Calculated properties

Formula & System & Method & Remark & Result \\
\hline
V_O with added F near the a-Hf$_{0.5}$Zr$_{0.5}$O$_2$/a-SiO$_2$ interface & 0.3 Å from interface 1 on the amorphous Hf$_{0.5}$Zr$_{0.5}$O$_2$ side & r²SCAN & one site in one model; not checked against measurements & binding energy (positive if bound) relative to a free F atom (charge +1 before and after) 7.10 eV; binding energy (positive if bound) relative to a free F atom (charge 0 before and after) 4.98 eV \\
α-alumina & $\mathrm{C_{O}}$-$\mathrm{H_{i}}$ pair, net magnetization 0 μB (q = +3), 1 μB (q = +2), metastable geometry for q = +2 & DD-r²SCAN & it has rearranged away from the named sites; one charge is never the lowest (negative U); such values missed their lab check & relaxation energy (charge +3, from the geometry of charge +2) 3.28 eV; relaxation energy (charge +2, from the geometry of charge +3) 4.40 eV \\
Si0.5Ge0.5(100)-(2×1), with one H on each dimer atom & etch step H2O2(g) → H2O (near the surface, with no covalent bond to it) + O (on a further Si and a further Si), with the surface's Si-Si parted (the first reaction of H2O2 near the Si-Ge back bond of (*Ge)2(*GeH)SiH), near the site: one Ge that starts bonded to Si at 2.39, Si at 2.40, Si at 2.44 and Ge at 2.45 Å, 1.22 nm² cell & transition-state theory on RPBE//r²SCAN+rVV10 & r2SCAN+rVV10 missed its lab check on barriers; another bond may react more easily; one random arrangement of the alloy & log10 of the rate of crossing the barrier in s⁻¹ (from the gas at 1 Torr, per free site, 25 °C) -14.3; log10 of the rate of crossing the barrier in s⁻¹ (from the gas at 1 Torr, per free site, 250 °C) -7.3; log10 of the rate of crossing the barrier in s⁻¹ (from the gas at 1 Torr, per free site, 600 °C) -3.4 \\
a-InGaO (In:Ga = 3:1) & O atom (bonded to 4 In; 3.57 Å from the defect) at interstitial H (charge -1; as a hydroxyl; nearest metals In at 2.5 Å, In at 2.5 Å, In at 2.6 Å, In at 2.8 Å and In at 3.2 Å) & r²SCAN & not checked against measurements; a learned potential made the glass; metals trap two of the electrons, and in HSE06 such forms are almost never as stable as charge +1; includes a lasting rearrangement of the glass; without the cell's charged background, about 0.2 eV higher per unit of positive charge; with the core hole its sign may differ & initial-state O 1s binding-energy shift (relative to its element's mean in the defect-free film) -0.09 eV; initial-state O 1s binding-energy shift (relative to the same atom without the defect) 0.03 eV \\